formula & symmetry & system & theory & remark & base-10 logarithm of the manganese tracer diffusivity D* (or its upper bound) at 1600 K and 4% vacancies on the Mn sublattice, by MD using a universal MLIP [cm²/s] \\
\hline
W2MnB2 & P4/mbm & element: Mn, temperature: 1600, vacancies: 4 & PET-OMat, by classical dynamics & an upper limit & -7.37 \\